Computed values

Q: What does LAK with a full core hole on r2SCAN geometries give for an O atom (neighbours Ga at 1.81 Å (which has 5 O), Ga at 1.87 Å (5 O), In at 2.05 Å (7 O)) in a-In-Ga-O (cation ratio In:Ga = 1:2) (defect-free, melt-quenched sample 1, broadened by 1 eV, energy scale aligned to the experimental peak of ZnO) (remark: such values missed their lab check; a learned potential made the glass)?
A: The onset of the O K-edge absorption (where the cross-section reaches 0.25 Mb) is 532.48 eV, the centroid of the O K-edge absorption (over 528 to 548 eV) is 539.09 eV, the peak energy of the O K-edge absorption (1st of 3 peaks) is 534.7 eV, the peak energy of the O K-edge absorption (2nd of 3 peaks) is 538.7 eV and the peak energy of the O K-edge absorption (3rd of 3 peaks) is 540.8 eV.

Q: What does r2SCAN with a full core hole give for an O atom (neighbours Ga at 1.89 Å (which has 4 O), Ga at 1.93 Å (4 O), Ga at 1.98 Å (4 O); 2.02 Å from the defect) at an O vacancy (charge +2; the missing O was bonded to 3 Ga; nearest metals Ga at 2.3 Å, Ga at 2.3 Å, Ga at 2.5 Å, Ga at 3.1 Å and Ga at 3.1 Å) in amorphous-phase Ga<sub>2</sub>O<sub>3</sub> (1 eV line broadening, absolute energy scale set by the measured peak of ZnO) (remark: such values missed their lab check; a learned potential made the glass)?
A: The onset of the O K-edge absorption (where the cross-section reaches 0.25 Mb) is 532.78 eV, the centroid of the O K-edge absorption (over 528 to 548 eV) is 538.47 eV, the peak energy of the O K-edge absorption (1st of 3 peaks) is 534.2 eV, the peak energy of the O K-edge absorption (2nd of 3 peaks) is 537.7 eV and the peak energy of the O K-edge absorption (3rd of 3 peaks) is 544.2 eV.

Task: estimate the r2SCAN with half a core hole result for an O atom (neighbours In at 2.02 Å (which has 5 O), In at 2.10 Å (6 O), In at 2.13 Å (6 O)) in a-In-Zn-O (cation ratio In:Zn = 2:1) (defect-free, melt-quenched sample 7, broadened by 1 eV, energy scale aligned to the experimental peak of ZnO) (remark: such values missed their lab check; a learned potential made the glass).
Answer: onset of the O K-edge absorption (where the cross-section reaches 0.25 Mb) 531.35 eV, centroid of the O K-edge absorption (over 528 to 548 eV) 538.40 eV, peak energy of the O K-edge absorption (1st of 3 peaks) 533.2 eV, peak energy of the O K-edge absorption (2nd of 3 peaks) 538.5 eV and peak energy of the O K-edge absorption (3rd of 3 peaks) 542.9 eV

Task: estimate the r2SCAN with half a core hole result for an O atom (of a hydroxyl; neighbours Zn at 2.12 Å (which has 4 O), In at 2.29 Å (5 O), In at 2.60 Å (6 O); H at 0.986 Å; 0.99 Å from the defect) at interstitial H (charge +1; as a hydroxyl; nearest metals Zn at 2.6 Å, Zn at 2.6 Å, In at 2.8 Å, In at 2.9 Å and Ga at 3.2 Å) in amorphous InGaZnO4 of low density (5.24 g/cm³) (1 eV broadening, energy scale calibrated to ZnO's measured peak) (remark: such values missed their lab check; a learned potential made the glass).
Answer: onset of the O K-edge absorption (where the cross-section reaches 0.25 Mb) 532.74 eV, centroid of the O K-edge absorption (over 528 to 548 eV) 539.51 eV, peak energy of the O K-edge absorption (1st of 3 peaks) 535.0 eV, peak energy of the O K-edge absorption (2nd of 3 peaks) 537.4 eV and peak energy of the O K-edge absorption (3rd of 3 peaks) 539.6 eV

Q: What does r2SCAN with half a core hole give for an O atom (neighbours Ga at 1.92 Å (which has 4 O), In at 2.27 Å (6 O), Zn at 2.28 Å (5 O), In at 2.33 Å (6 O), In at 2.51 Å (6 O)) in a-In–Ga–Zn–O with cation ratio In:Ga:Zn = 3:2:1 (defect-free, melt-quenched sample 5, broadened by 1 eV, energy scale aligned to the experimental peak of ZnO) (remark: such values missed their lab check; a learned potential made the glass)?
A: The onset of the O K-edge absorption (where the cross-section reaches 0.25 Mb) is 531.60 eV, the centroid of the O K-edge absorption (over 528 to 548 eV) is 538.40 eV, the peak energy of the O K-edge absorption (1st of 4 peaks) is 533.3 eV, the peak energy of the O K-edge absorption (2nd of 4 peaks) is 535.5 eV, the peak energy of the O K-edge absorption (3rd of 4 peaks) is 537.7 eV and the peak energy of the O K-edge absorption (4th of 4 peaks) is 541.7 eV.

Q: What does r2SCAN with a full core hole give for an O atom (neighbours Zn at 1.96 Å (which has 4 O), In at 2.11 Å (5 O), In at 2.17 Å (4 O), In at 2.37 Å (6 O); 2.52 Å from the defect) at an O vacancy (charge +2; the missing O was bonded to 4 In; nearest metals In at 2.2 Å, In at 2.3 Å, In at 2.4 Å, In at 2.8 Å and Zn at 3.2 Å) in amorphous In-Zn oxide (In:Zn = 1:1) (1 eV broadening, energy scale calibrated to ZnO's measured peak) (remark: such values missed their lab check; a learned potential made the glass)?
A: The onset of the O K-edge absorption (where the cross-section reaches 0.25 Mb) is 531.52 eV, the centroid of the O K-edge absorption (over 528 to 548 eV) is 537.90 eV, the peak energy of the O K-edge absorption (1st of 3 peaks) is 534.1 eV, the peak energy of the O K-edge absorption (2nd of 3 peaks) is 536.3 eV and the peak energy of the O K-edge absorption (3rd of 3 peaks) is 540.6 eV.

Q: What does r2SCAN with half a core hole give for an O atom (neighbours Zn at 1.93 Å (which has 4 O), Zn at 1.94 Å (4 O), Zn at 1.99 Å (4 O), Zn at 2.00 Å (4 O)) in a-In-Zn-O (cation ratio In:Zn = 1:2) (defect-free, melt-quenched sample 6, broadened by 1 eV, energy scale aligned to the experimental peak of ZnO) (remark: such values missed their lab check; a learned potential made the glass)?
A: The onset of the O K-edge absorption (where the cross-section reaches 0.25 Mb) is 532.35 eV, the centroid of the O K-edge absorption (over 528 to 548 eV) is 539.01 eV and the peak energy of the O K-edge absorption (the only peak) is 536.4 eV.

Task: estimate the r2SCAN with a full core hole result for an O atom (of a hydroxyl; neighbours Zn at 1.88 Å (which has 4 O), Zn at 1.97 Å (5 O); H at 0.972 Å; 0.97 Å from the defect) at interstitial H (charge +1; as a hydroxyl; nearest metals Zn at 2.3 Å, Zn at 2.5 Å, Zn at 2.8 Å, Ga at 3.1 Å and Zn at 3.1 Å) in a-In–Ga–Zn–O with cation ratio In:Ga:Zn = 3:1:2 (1 eV line broadening, absolute energy scale set by the measured peak of ZnO) (remark: such values missed their lab check; a learned potential made the glass).
Answer: onset of the O K-edge absorption (where the cross-section reaches 0.25 Mb) 533.58 eV, centroid of the O K-edge absorption (over 528 to 548 eV) 539.40 eV, peak energy of the O K-edge absorption (1st of 2 peaks) 536.8 eV and peak energy of the O K-edge absorption (2nd of 2 peaks) 547.2 eV

Task: estimate the LAK with a full core hole on r2SCAN geometries result for an O atom (neighbours Zn at 1.94 Å (which has 4 O), Zn at 1.97 Å (4 O), In at 2.08 Å (5 O), Zn at 2.47 Å (5 O); 3.86 Å from the defect) at an O vacancy (charge +2; the missing O was bonded to 1 In and 3 Zn; nearest metals Zn at 1.9 Å, Zn at 2.1 Å, In at 2.5 Å, Zn at 2.6 Å and Zn at 3.1 Å) in amorphous In-Ga-Zn oxide (In:Ga:Zn = 2:1:3) (1 eV broadening, energy scale calibrated to ZnO's measured peak) (remark: such values missed their lab check; a learned potential made the glass).
Answer: onset of the O K-edge absorption (where the cross-section reaches 0.25 Mb) 531.24 eV, centroid of the O K-edge absorption (over 528 to 548 eV) 538.19 eV, peak energy of the O K-edge absorption (1st of 3 peaks) 533.9 eV, peak energy of the O K-edge absorption (2nd of 3 peaks) 536.7 eV and peak energy of the O K-edge absorption (3rd of 3 peaks) 539.4 eV

Task: estimate the r2SCAN with a full core hole result for the mean spectrum of 8 random O atoms in amorphous In-Ga-Zn oxide (In:Ga:Zn = 5:1:6) (defect-free, quenched sample 7, 1 eV broadening, energy scale calibrated to ZnO's measured peak) (remark: such values missed their lab check; a learned potential made the glass).
Answer: onset of the O K-edge absorption (where the cross-section reaches 0.25 Mb) 531.63 eV, centroid of the O K-edge absorption (over 528 to 548 eV) 538.34 eV, peak energy of the O K-edge absorption (1st of 2 peaks) 533.8 eV and peak energy of the O K-edge absorption (2nd of 2 peaks) 537.9 eV

Task: estimate the r2SCAN with a full core hole result for an O atom (neighbours Ga at 1.85 Å (which has 4 O), Ga at 1.92 Å (4 O), Ga at 1.97 Å (4 O); 1.42 Å from the defect) at an O vacancy (charge +2; the missing O was bonded to 3 Ga; nearest metals Ga at 2.0 Å, Ga at 2.2 Å, Ga at 2.2 Å, Ga at 3.1 Å and Ga at 3.6 Å) in a-Ga-Zn-O (cation ratio Ga:Zn = 5:1) (1 eV line broadening, absolute energy scale set by the measured peak of ZnO) (remark: such values missed their lab check; a learned potential made the glass).
Answer: onset of the O K-edge absorption (where the cross-section reaches 0.25 Mb) 532.91 eV, centroid of the O K-edge absorption (over 528 to 548 eV) 538.80 eV, peak energy of the O K-edge absorption (1st of 3 peaks) 534.4 eV, peak energy of the O K-edge absorption (2nd of 3 peaks) 539.4 eV and peak energy of the O K-edge absorption (3rd of 3 peaks) 541.2 eV

Q: What does r2SCAN with a full core hole give for an O atom (neighbours In at 2.17 Å (which has 5 O), In at 2.20 Å (5 O), In at 2.29 Å (5 O), In at 2.45 Å (5 O); 2.4 Å from the defect) at an O vacancy (charge +2; the missing O was bonded to 3 In; nearest metals In at 2.5 Å, In at 2.6 Å, In at 2.6 Å, In at 3.4 Å and In at 3.4 Å) in amorphous In-Zn oxide (In:Zn = 5:1) (1 eV broadening, energy scale calibrated to ZnO's measured peak) (remark: such values missed their lab check; a learned potential made the glass)?
A: The onset of the O K-edge absorption (where the cross-section reaches 0.25 Mb) is 531.45 eV, the centroid of the O K-edge absorption (over 528 to 548 eV) is 537.76 eV, the peak energy of the O K-edge absorption (1st of 3 peaks) is 533.1 eV, the peak energy of the O K-edge absorption (2nd of 3 peaks) is 536.9 eV and the peak energy of the O K-edge absorption (3rd of 3 peaks) is 545.4 eV.

Task: estimate the LAK with a full core hole on r2SCAN geometries result for an O atom (neighbours In at 2.05 Å (which has 5 O), In at 2.08 Å (5 O), In at 2.12 Å (6 O)) in a-In-Ga-O (cation ratio In:Ga = 3:1) (defect-free, melt-quenched sample 5, broadened by 1 eV, energy scale aligned to the experimental peak of ZnO) (remark: such values missed their lab check; a learned potential made the glass).
Answer: onset of the O K-edge absorption (where the cross-section reaches 0.25 Mb) 531.59 eV, centroid of the O K-edge absorption (over 528 to 548 eV) 538.28 eV, peak energy of the O K-edge absorption (1st of 3 peaks) 533.7 eV, peak energy of the O K-edge absorption (2nd of 3 peaks) 536.1 eV and peak energy of the O K-edge absorption (3rd of 3 peaks) 540.7 eV

Task: estimate the r2SCAN with a full core hole result for an O atom (neighbours Zn at 1.81 Å (which has 3 O), Zn at 1.88 Å (4 O), Zn at 2.06 Å (4 O), Zn at 2.07 Å (4 O); 2.76 Å from the defect) at an O vacancy (charge +2; the missing O was bonded to 1 In and 3 Zn; nearest metals Zn at 2.4 Å, In at 2.4 Å, Zn at 2.5 Å, Zn at 2.7 Å and Zn at 2.9 Å) in amorphous In-Zn oxide (In:Zn = 1:3) (1 eV broadening, energy scale calibrated to ZnO's measured peak) (remark: such values missed their lab check; a learned potential made the glass).
Answer: onset of the O K-edge absorption (where the cross-section reaches 0.25 Mb) 531.69 eV, centroid of the O K-edge absorption (over 528 to 548 eV) 538.67 eV, peak energy of the O K-edge absorption (1st of 2 peaks) 536.1 eV and peak energy of the O K-edge absorption (2nd of 2 peaks) 541.9 eV

Q: What does r2SCAN with half a core hole give for an O atom (neighbours In at 2.07 Å (which has 6 O), In at 2.16 Å (6 O), In at 2.23 Å (6 O), In at 2.41 Å (6 O)) in amorphous In-Ga-Zn oxide (In:Ga:Zn = 4:1:1) (defect-free, quenched sample 7, 1 eV broadening, energy scale calibrated to ZnO's measured peak) (remark: such values missed their lab check; a learned potential made the glass)?
A: The onset of the O K-edge absorption (where the cross-section reaches 0.25 Mb) is 531.17 eV, the centroid of the O K-edge absorption (over 528 to 548 eV) is 538.50 eV, the peak energy of the O K-edge absorption (1st of 2 peaks) is 533.0 eV and the peak energy of the O K-edge absorption (2nd of 2 peaks) is 539.8 eV.

Task: estimate the r2SCAN with a full core hole result for an O atom (neighbours Ga at 1.92 Å (which has 5 O), Ga at 1.98 Å (5 O), Zn at 2.04 Å (4 O), In at 2.29 Å (6 O)) in a-In–Ga–Zn–O with cation ratio In:Ga:Zn = 2:1:1 (defect-free, melt-quenched sample 8, broadened by 1 eV, energy scale aligned to the experimental peak of ZnO) (remark: such values missed their lab check; a learned potential made the glass).
Answer: onset of the O K-edge absorption (where the cross-section reaches 0.25 Mb) 532.31 eV, centroid of the O K-edge absorption (over 528 to 548 eV) 538.89 eV, peak energy of the O K-edge absorption (1st of 4 peaks) 534.0 eV, peak energy of the O K-edge absorption (2nd of 4 peaks) 538.3 eV, peak energy of the O K-edge absorption (3rd of 4 peaks) 539.7 eV and peak energy of the O K-edge absorption (4th of 4 peaks) 542.4 eV

Task: estimate the r2SCAN with a full core hole result for the mean spectrum of 64 random O atoms in a-In–Ga–Zn–O with cation ratio In:Ga:Zn = 1:4:1 (defects: none, broadening: 1 eV, energy calibration: ZnO peak (expt.)) (remark: such values missed their lab check; a learned potential made the glass).
Answer: onset of the O K-edge absorption (where the cross-section reaches 0.25 Mb) 532.41 eV, centroid of the O K-edge absorption (over 528 to 548 eV) 538.72 eV and peak energy of the O K-edge absorption (the only peak) 534.8 eV

Task: estimate the LAK with a full core hole on r2SCAN geometries result for an O atom (of a hydroxyl; neighbours Ga at 1.88 Å (which has 4 O), Zn at 2.02 Å (4 O); H at 0.980 Å; 0.98 Å from the defect) at interstitial H (charge +1; as a hydroxyl; nearest metals Ga at 2.4 Å, Zn at 2.4 Å, Ga at 2.6 Å, Ga at 3.1 Å and Ga at 3.3 Å) in a-Ga-Zn-O (cation ratio Ga:Zn = 2:1) (1 eV line broadening, absolute energy scale set by the measured peak of ZnO) (remark: such values missed their lab check; a learned potential made the glass).
Answer: onset of the O K-edge absorption (where the cross-section reaches 0.25 Mb) 533.83 eV, centroid of the O K-edge absorption (over 528 to 548 eV) 539.55 eV, peak energy of the O K-edge absorption (1st of 4 peaks) 535.3 eV, peak energy of the O K-edge absorption (2nd of 4 peaks) 537.7 eV, peak energy of the O K-edge absorption (3rd of 4 peaks) 540.2 eV and peak energy of the O K-edge absorption (4th of 4 peaks) 543.2 eV

Task: estimate the r2SCAN with a full core hole result for an O atom (neighbours Zn at 2.01 Å (which has 4 O), In at 2.10 Å (4 O), In at 2.23 Å (5 O), In at 2.28 Å (6 O)) in a-In–Ga–Zn–O with cation ratio In:Ga:Zn = 2:1:2 (defect-free, melt-quenched sample 6, broadened by 1 eV, energy scale aligned to the experimental peak of ZnO) (remark: such values missed their lab check; a learned potential made the glass).
Answer: onset of the O K-edge absorption (where the cross-section reaches 0.25 Mb) 531.61 eV, centroid of the O K-edge absorption (over 528 to 548 eV) 538.41 eV, peak energy of the O K-edge absorption (1st of 3 peaks) 533.2 eV, peak energy of the O K-edge absorption (2nd of 3 peaks) 538.9 eV and peak energy of the O K-edge absorption (3rd of 3 peaks) 544.4 eV

Task: estimate the r2SCAN with half a core hole result for an O atom (neighbours Ga at 1.81 Å (which has 4 O), Zn at 1.88 Å (4 O), Zn at 2.06 Å (5 O)) in a-Ga-Zn-O (cation ratio Ga:Zn = 1:2) (defect-free, quenched sample 6, rearranged to a lower-energy structure, broadened by 1 eV, energy axis aligned to the experimental ZnO peak) (remark: such values missed their lab check; a learned potential made the glass).
Answer: onset of the O K-edge absorption (where the cross-section reaches 0.25 Mb) 531.96 eV, centroid of the O K-edge absorption (over 528 to 548 eV) 539.08 eV, peak energy of the O K-edge absorption (1st of 3 peaks) 534.5 eV, peak energy of the O K-edge absorption (2nd of 3 peaks) 541.3 eV and peak energy of the O K-edge absorption (3rd of 3 peaks) 543.6 eV

Q: What does LAK with a full core hole on r2SCAN geometries give for an O atom (neighbours Ga at 1.85 Å (which has 4 O), Zn at 2.03 Å (4 O), Zn at 2.04 Å (4 O), Zn at 2.07 Å (5 O)) in a-Ga-Zn-O (cation ratio Ga:Zn = 1:1) (defect-free, melt-quenched sample 8, broadened by 1 eV, energy scale aligned to the experimental peak of ZnO) (remark: such values missed their lab check; a learned potential made the glass)?
A: The onset of the O K-edge absorption (where the cross-section reaches 0.25 Mb) is 532.51 eV, the centroid of the O K-edge absorption (over 528 to 548 eV) is 538.52 eV, the peak energy of the O K-edge absorption (1st of 2 peaks) is 534.7 eV and the peak energy of the O K-edge absorption (2nd of 2 peaks) is 541.1 eV.

Task: estimate the r2SCAN with half a core hole result for an O atom (neighbours Zn at 1.88 Å (which has 4 O), Zn at 1.95 Å (4 O), Zn at 1.97 Å (4 O), Zn at 2.34 Å (5 O)) in amorphous Ga-Zn oxide (Ga:Zn = 1:5) (defect-free, quenched sample 2, 1 eV broadening, energy scale calibrated to ZnO's measured peak) (remark: such values missed their lab check; a learned potential made the glass).
Answer: onset of the O K-edge absorption (where the cross-section reaches 0.25 Mb) 531.88 eV, centroid of the O K-edge absorption (over 528 to 548 eV) 538.64 eV, peak energy of the O K-edge absorption (1st of 3 peaks) 534.9 eV, peak energy of the O K-edge absorption (2nd of 3 peaks) 536.7 eV and peak energy of the O K-edge absorption (3rd of 3 peaks) 544.0 eV

Q: What does LAK with a full core hole on r2SCAN geometries give for an O atom (of a hydroxyl; neighbours Zn at 2.02 Å (which has 4 O), Zn at 2.08 Å (4 O), In at 2.46 Å (5 O); H at 0.989 Å; 0.99 Å from the defect) at interstitial H (charge +1; as a hydroxyl; nearest metals Zn at 2.2 Å, Zn at 2.4 Å, Ga at 2.4 Å, In at 2.7 Å and Zn at 2.8 Å) in a-In–Ga–Zn–O with cation ratio In:Ga:Zn = 1:3:6 (1 eV line broadening, absolute energy scale set by the measured peak of ZnO) (remark: such values missed their lab check; a learned potential made the glass)?
A: The onset of the O K-edge absorption (where the cross-section reaches 0.25 Mb) is 533.27 eV, the centroid of the O K-edge absorption (over 528 to 548 eV) is 539.27 eV, the peak energy of the O K-edge absorption (1st of 3 peaks) is 537.6 eV, the peak energy of the O K-edge absorption (2nd of 3 peaks) is 539.1 eV and the peak energy of the O K-edge absorption (3rd of 3 peaks) is 547.2 eV.

Task: estimate the r2SCAN with a full core hole result for an O atom (neighbours In at 2.11 Å (which has 5 O), In at 2.18 Å (5 O), In at 2.27 Å (6 O), In at 2.27 Å (6 O); 2.71 Å from the defect) at an O vacancy (charge 0; the missing O was bonded to 4 In; nearest metals In at 2.0 Å, In at 2.1 Å, In at 2.3 Å, In at 2.8 Å and In at 3.4 Å) in amorphous-phase In<sub>2</sub>O<sub>3</sub> (1 eV line broadening, absolute energy scale set by the measured peak of ZnO) (remark: such values missed their lab check; a learned potential made the glass; the structure isn't a minimum in HSE06; it may ionize in a larger cell).
Answer: onset of the O K-edge absorption (where the cross-section reaches 0.25 Mb) 531.39 eV, centroid of the O K-edge absorption (over 528 to 548 eV) 537.98 eV, peak energy of the O K-edge absorption (1st of 3 peaks) 533.7 eV, peak energy of the O K-edge absorption (2nd of 3 peaks) 536.3 eV and peak energy of the O K-edge absorption (3rd of 3 peaks) 539.2 eV